First-principles data

1. eitelite Na₂Mg(CO₃)₂, (011̄5) facet, terminated by O over O and O, from the bulk band edges: r2SCAN electron affinity 1.12 eV
2. BaLa₂ZnS₅ (I4/mcm, No. 140), V(Zn) center, in the growth that favours it most: r2SCAN with HSE06 band edges formation energy with Fermi level in mid gap 0.56 eV
3. La₄NiSn₈ (Pmm2, No. 25), (001) facet, terminated by La over Sn and Sn and, on the other side, terminated by 2 Sn over La, Sn and Sn: r2SCAN mean surface energy 0.92 J/m², mean tensile surface stress averaged over directions 0.2 N/m
4. BeZnSi₂P₄ (I4̄, No. 82), (110) facet, terminated by ZnSiP₂ over BeSiP₂, from the bulk band edges: r2SCAN electron affinity 4.10 eV
5. perovskite calcium iridate, (001) facet, terminated by 2 O over O: r2SCAN surface energy 1.60 J/m²
6. iridium disulphide (IrS₂) (Pnma, No. 62), F(S) center, site 4c at 0.49 0.25 0.72, in the growth that favours it most: r2SCAN with HSE06 band edges formation energy with Fermi level at valence band top (charge +1) -0.03 eV, formation energy with Fermi level at valence band top (charge 0) 0.76 eV, formation energy with Fermi level at valence band top (charge -1) 1.68 eV
7. Mo(S₁₋ₓSeₓ)₂ (x = 0.3715) (R3m, No. 160), statistically disordered mixed crystal: r2SCAN+rVV10 volume 19.1 Å³ per atom
8. Ti₉O₂N₄ (P3̄c1, No. 165), (112̄3) facet, terminated by a half-occupied layer of O₂N₄ over 9 Ti: r2SCAN outer atoms move out from slab middle (O) -0.17 Å
9. bixbyite diindium trioxide, (Zn(In)–Fᵢ) defect complex: HSE06 (remark: Zn_In–F_i can rearrange into a lower defect) transition level above valence band (-1/-2) 1.69 eV, transition level below conduction band (-1/-2) 0.91 eV
10. orthorhombic distrontium silicide, C(Si) center: DD-RSH-CAM transition level above valence band (+1/0) 0.65 eV, transition level below conduction band (+1/0) 0.11 eV
11. PrErH₂Cl₄ (P6̄m2, No. 187), S(Cl) center, site 2h at 1/3 2/3 0.37, in equilibrium with the phases into which the crystal would decompose: r2SCAN+rVV10 with HSE06 band edges formation energy with Fermi level in mid gap 1.88 eV
12. zinc tetraphosphide (ZnP₄) (P4₁2₁2, No. 92), V(P) center, site 8b at 0.01 0.9 0.13, in the growth that favours it most: r2SCAN with HSE06 band edges (remark: further charges may be stable) formation energy with Fermi level at valence band top (charge +1) 0.19 eV, formation energy with Fermi level at valence band top (charge -1) 1.79 eV
13. Ba₃Ta₂O₈ (R3̄m, No. 166), (011̄2) facet, terminated by O over Ba: r2SCAN filled surface states above valence top 0.25 eV, empty surface states below conduction bottom 0.41 eV, tensile surface stress averaged over directions 1.0 N/m
14. CaLaAgTe₃ (P2₁/m, No. 11), V(Te) center, site 2e at 0.75 0.25 1.0: HSE06 (remark: further charges may be stable) transition level above valence band (+2/+1) 0.60 eV, transition level below conduction band (+2/+1) 0.65 eV, transition level above valence band (+1/0) 0.68 eV, transition level below conduction band (+1/0) 0.57 eV
15. pyrite-type tin(IV) oxide, F(O) center: HSE06 transition level above valence band (+1/0) 2.57 eV, transition level below conduction band (+1/0) 0.00 eV
16. PbFCl-type NdSF, (100) facet, terminated by NdSF over NdSF, from the bulk band edges: HSE06 (remark: 4f levels left out) electron affinity 3.94 eV